Relaxed structures from a DFT study of interstitial Ru in GaAlSb2 (P-4m2)

They can include metastable forms and reference structures, such as a clean host or a free molecule. Learned potentials proposed many of the starting structures, and made any amorphous part.

A periodic cell (Al12Ga12RuSb24, charge +3, net moment 5 μB), relaxed in DD-RSH-CAM with forces of up to 0.13 eV/Å left:
49
Lattice="-4.3383 -8.6766 -6.1288 4.3383 -8.6766 6.1288 -8.6766 4.3383 6.1288" pbc="T T T"
Ru -4.32 -8.638 -3.13
Al -6.477 -6.492 -3.074
Sb -2.189 -13.014 -1.569
Sb -2.197 -4.347 -1.566
Sb -6.523 -8.673 -1.479
Sb -2.097 -8.688 -1.487
Sb -6.463 -4.341 -1.54
Ga -4.314 -13.031 0.011
Ga -8.644 -4.333 -0.042
Ga -4.321 -4.324 0.009
Ga -4.308 -8.685 0.071
Sb 0.017 -15.107 1.414
Sb -0.004 -2.227 1.444
Sb -4.309 -10.876 1.535
Sb -8.653 -6.471 1.522
Sb -4.317 -6.486 1.527
Sb -8.667 -2.191 1.511
Sb -4.315 -2.15 1.522
Sb 0.014 -10.852 1.574
Sb 0.011 -6.501 1.571
Al -6.486 -10.849 3.045
Al -10.834 -6.514 3.029
Al -6.488 -6.532 3.047
Al -10.83 -2.183 3.035
Al -6.497 -2.187 3.029
Al -2.164 -10.837 3.078
Al -2.171 -6.517 3.078
Al -2.168 -2.189 3.065
Sb -6.453 -4.349 4.546
Sb -6.482 0.007 4.523
Sb -6.466 -13.018 4.569
Sb -6.442 -8.694 4.569
Sb -2.154 -8.679 4.601
Sb 2.159 -8.682 4.571
Sb -2.124 -4.342 4.594
Ga -8.651 -8.501 5.97
Ga -8.665 -0.154 5.989
Ga -4.308 -8.684 6.137
Ga 0.009 -8.675 6.114
Ga -4.302 -4.359 6.097
Ga -8.486 -4.339 6.204
Ga -4.465 -0.004 6.213
Sb -4.3 -6.511 7.632
Sb -4.298 -2.207 7.639
Sb 0.045 -6.525 7.651
Al -2.139 -6.487 9.15
Al -6.444 -6.509 9.167
Al -6.455 -2.173 9.17
Ga -4.319 -4.344 12.149
